optB86b-vdW gives InNF (C2/m) (remark: doubtful) an electron effective mass m* of 1.63 mₑ.
PET-OMat-S (machine-learned potential) gives hexagonal PbHf4C2Se (P-6m2) a min. optical phonon freq. at Γ (imag. as negative) of 53.30 cm^-1.
LDA gives tetragonal HgNi2Sc3 (P4/mmm) a DOS near EF (about ±0.2 eV) of 0.723 states/eV per atom.
GGA-PBEsol gives rhombohedral SnGe3Si10 (R3m) (+2% biaxial strain in the (0001) plane, other dimensions held) a DOS near EF (about ±0.4 eV) of 0.091 states/eV per atom, a strain energy Es of 9.978 meV/atom and an average of the two in-plane principal stresses (tension taken as positive) of 3.683 GPa.
r²SCAN+SOC predicts that monoclinic V4Hf3N7 (C2/m) (remark: doubtful: it includes the strain energy of another functional's geometry) has a heat of formation of -1.48 eV atom⁻¹.
HISS gives orthorhombic AlPt4Fe3 (Pmmm) a net spin moment of 1.34 Bohr magnetons per atom.
PET-OMat-S+D3(BJ) (machine-learned potential) gives monoclinic Cd4Hg2S2Te3Se (Cm) a bulk modulus B of 45 GPa.
PET-OMAD-S (machine-learned potential) gives trigonal Sn4Mg2CN (P-3m1) a cell volume per atom of 19.1 Å³/atom.